{"formula": "orthorhombic TiCr2Si6", "sg": "C222, No. 21", "xc": "DFT-LDA", "density of states within about 0.2 eV of the Fermi energy [states/eV per atom]": 0.571}
{"formula": "trigonal PbCdSnTe3", "sg": "P3m1, No. 156", "xc": "r²SCAN", "density of states within about 0.2 eV of the Fermi energy [states/eV per atom]": 0.023}
{"formula": "MnCoP", "sg": "Pnma", "case": "(010) surface, 3.4 Å film", "xc": "r²SCAN", "density of states within about 0.2 eV of the Fermi energy [states/eV per atom]": 0.740, "spin polarization P close to the Fermi level [%]": -8.96, "largest local spin magnetic moment μ_spin [Bohr magnetons]": 3.562}
{"formula": "bcc Ta(110) surface", "case": "4.7 Å slab", "xc": "GGA-PBEsol", "density of states within about 0.2 eV of the Fermi energy [states/eV per atom]": 1.579}
{"formula": "cubic YB6(111) surface", "sg": "Pm-3m, No. 221", "case": "11.8 Å slab", "xc": "optB88-vdW", "density of states within about 0.2 eV of the Fermi energy [states/eV per atom]": 0.103}
{"formula": "orthorhombic TiW(100) surface", "sg": "Cmmm, No. 65", "case": "11.0 Å slab", "xc": "GGA-PBEsol", "density of states within about 0.2 eV of the Fermi energy [states/eV per atom]": 1.290}
{"formula": "CdI2-type FeBr2", "case": "two-dimensional crystal, thickness of 2 layers", "xc": "DFT-LDA", "density of states within about 0.2 eV of the Fermi energy [states/eV per atom]": 0.870, "spin polarization P close to the Fermi level [%]": -99.98, "largest local spin magnetic moment μ_spin [Bohr magnetons]": 3.410}
{"formula": "rhombohedral AuAg", "sg": "R-3m, No. 166", "xc": "GGA-PBE", "density of states within about 0.2 eV of the Fermi energy [states/eV per atom]": 0.277, "average v_F [10⁵ m/s]": 12.90}
{"formula": "monoclinic PtNiCu2(010) surface", "sg": "Cm, No. 8", "case": "5.3 Å slab", "xc": "GGA-PBEsol", "density of states within about 0.2 eV of the Fermi energy [states/eV per atom]": 1.053, "largest local spin magnetic moment μ_spin [Bohr magnetons]": 0.660}
{"formula": "fluorite-type PtAl2(110) surface", "case": "10.4 Å slab", "xc": "GGA-PBEsol", "density of states within about 0.2 eV of the Fermi energy [states/eV per atom]": 0.457}
{"formula": "Mn3Al", "sg": "Fm-3m", "case": "(110) surface, 8.1 Å film", "xc": "GGA-PBE", "remark": "not the ground state; doubtful: the cells may be in different spin or electronic states, so their differences needn't come from the stated change", "density of states within about 0.2 eV of the Fermi energy [states/eV per atom]": 0.943, "spin polarization P close to the Fermi level [%]": -8.86, "largest local spin magnetic moment μ_spin [Bohr magnetons]": 2.938}
{"formula": "orthorhombic HfWO4(010) surface", "sg": "Cmmm, No. 65", "case": "14.0 Å slab", "xc": "r²SCAN", "density of states within about 0.2 eV of the Fermi energy [states/eV per atom]": 0.637}
{"formula": "MnFeNi", "sg": "P3m1", "xc": "vdW-DF-C09", "density of states within about 0.2 eV of the Fermi energy [states/eV per atom]": 1.261, "average v_F [10⁵ m/s]": 2.835}
{"formula": "monoclinic Sn4Ge3(001) surface", "sg": "C2/m, No. 12", "case": "18.4 Å slab", "xc": "GGA-PBE", "density of states within about 0.2 eV of the Fermi energy [states/eV per atom]": 0.471}
{"formula": "trigonal TiS2", "sg": "P-3m1, No. 164", "case": "two-dimensional crystal, thickness of 2 layers", "xc": "LDA (VWN)", "remark": "doubtful", "density of states within about 0.2 eV of the Fermi energy [states/eV per atom]": 0.163}
{"formula": "orthorhombic NbWB2(010) surface", "sg": "Amm2, No. 38", "case": "9.6 Å slab", "xc": "DFT-LDA", "density of states within about 0.2 eV of the Fermi energy [states/eV per atom]": 0.576}